Calculated properties

Q: What does DFT-HSE06 give for t-hafnia?
A: The electron effective mass m* is 0.85 m_0.